Simulation summary

DFT (PBEsol) run on Ga/Nb co-doped tetragonal HfO2 (P42/nmc) with 12.5% Ga and 12.5% Nb on the cation sites, stress-free, one quasi-random Hf24Ga4Nb4O64 cell (remark: not checked against measurements; the tetragonal cell is distorted, and is tetragonal only on average) finished: pseudocubic lattice parameter, shortest axis = 5.006 Å, intermediate pseudocubic lattice parameter = 5.017 Å, largest of the three pseudocubic cell lengths = 5.254 Å
RPBE//rev-vdW-DF2 run on SiH3N(C(CH3)(NCH3))(CH3) adsorbed on Sc/Si-terminated ScSi(010) (axes c < a < b) (remark: the same calculation in rev-vdW-DF2 missed its lab check on binding energies) finished: harmonic Gibbs free energy of adsorption at 10 Pa and 200 °C = 0.66 eV, harmonic Gibbs free energy of adsorption at 10 Pa and 300 °C = 0.99 eV, harmonic Gibbs free energy of adsorption at 10 Pa and 400 °C = 1.31 eV
RPBE at r²SCAN's lattice run on diamond cubic Si (Fd-3m), C on Si's site next to interstitial C, charge 0, D2d symmetry, local vibrational mode: the highest of 3, mainly a stretch of C-C (remark: the ground state's spin is unsure) finished: harmonic vibrational frequency (64-site supercell, single k-point) = 1143 cm⁻¹
rev-vdW-DF2 run on B in place of one Si atom 3.4 Å below the Si/Ti-terminated TiSi(210) surface, axes b < c < a finished: z(B) − z(top atoms of clean surface) = -3.40 Å, B displacement from the ideal lattice site = 0.13 Å, minimum B–Si interatomic distance = 2.18 Å, minimum B–Ti interatomic distance = 2.38 Å, AIM atomic charge q_B = -1.48 e, maximum atomic displacement d_max in the host = 0.20 Å
transition-state theory on HSE06-D3(BJ)//r²SCAN+rVV10 run on otherwise unpassivated Si(001)-(2×1) with Ge in the topmost layer, reaction SiHCl* → SiH* + Cl* (decomposition of an adsorbed fragment; the group's Cl moves to a surface Ge atom that is three or more bonds from its site) bridging neighbouring atoms of two dimers in one row (Ge and Ge), 2.36 nm² cell (remark: r2SCAN+rVV10 missed its lab check on barriers; a state with two lone dangling bonds may have a lower, spin-polarized form) finished: log10[k(400 °C)/s⁻¹], starting from the first state of the path = 5.2, log10[k(600 °C)/s⁻¹], starting from the first state of the path = 6.9, log10[k(800 °C)/s⁻¹], starting from the first state of the path = 8.1, log10[k(1000 °C)/s⁻¹], starting from the first state of the path = 8.8
PBE0-D3(BJ)/SMD//B3LYP-D4 with no outer waters run on aqueous conversion of [Sn(C6H5N3)(OH)(H2O)2]⁺ (distorted seesaw, singlet, ligand bound by 1 ring N, protonated at ring N) to [Sn(C6H5N3)(OH)(H2O)]⁺ (trigonal pyramidal, singlet, ligand bound by 1 ring N, protonated at ring N), balanced by liquid water; ligand, in any protonation state: benzotriazole (remark: not checked against measurements) finished: standard Gibbs energy change (ΔG°, 25 °C) = -10.4 kJ/mol
HSE06 on r²SCAN geometries run on Ga-Zn-O in the amorphous phase (Ga:Zn at. ratio 1:5), Zn atom (with a share of the trapped electrons; neighbours O at 1.93 and 1.98 Å; nearest metal Zn at 2.53 Å; 1.45 Å from the defect) at an O vacancy (charge 0; the missing O was bonded to 4 Zn; nearest metals Zn at 1.5 Å, Zn at 1.7 Å, Zn at 2.0 Å, Zn at 2.1 Å and Zn at 2.8 Å) (remark: such values missed their lab check; a learned potential made the glass) finished: C_Q(⁶⁷Zn) = 36.9 MHz, asymmetry parameter of the nuclear quadrupole interaction = 0.25
DFT (PBEsol) run on P42/nmc-phase Hf0.5Zr0.5O2 whose cation sites are 6.25% La and whose O sites are 1.56% vacant, the vacancies compensating the dopant, stress-free, one quasi-random Hf15Zr15La2O63 cell (remark: the same calculation in r2SCAN+rVV10 missed its lab check; the tetragonal cell is distorted, and is tetragonal only on average) finished: energy above the polar orthorhombic phase (Pca2_1) = 14.4 meV per formula unit
r²SCAN+rVV10 run on clean Ge(001)-(2×1), reaction C (second layer) + Ge (top layer) → C (top layer) + Ge (second layer) (direct exchange between the top two layers; the two bonded atoms swap places directly, with no adatom or vacancy to help), 2.56 nm² cell finished: zero-point energy correction to the activation energy = -0.02 eV, change in zero-point energy on reaction = 0.02 eV
CCSD(T)//PBE0-D3(BJ) run on gas-phase reaction ReO3(NEtMe) → ReO3 + NEtMe (remark: not checked against measurements) finished: bond dissociation energy at 298 K (as an enthalpy) = 355.3 kJ/mol
r²SCAN ΔSCF on HSE06 geometries run on SiO2 film on the Si(001) substrate, O atom (bonded to 2 Si at 1.63 Å with an angle of 163°; 3.3 Å from the defect's centre; 2.2 Å into the amorphous SiO2 from the interface) at a Si dangling bond (backed by three Si) with added F (charge 0; at the interface) in a stack (remark: atoms' shifts narrowly missed their lab check; one small model of the interface) finished: O 1s core-level shift (CLS) referenced to the same atom in the defect-free cell = -0.10 eV
r²SCAN+rVV10//rev-vdW-DF2 run on cyclo[C(C(CH)(CH2))CH(O)CHC(C)CHCH] adsorbed on Ru(0001) (remark: the same calculation in rev-vdW-DF2 missed its lab check) finished: reaction energy to form it from the gases CH4, H2O and H2 = 10.45 eV